DFT results

## Zn4SeS3 in P-43m, interstitial W, an ordered alloy
DD-RSH-CAM results
distance from the W atom to its nearest neighbour, S (charge +3): 2.56 Å
distance from the W atom to its nearest neighbour, S (charge +2): 2.59 Å
distance from the W atom to its nearest neighbour, S (charge +1): 2.60 Å
distance from the W atom to its nearest neighbour, S (charge -1): 2.42 Å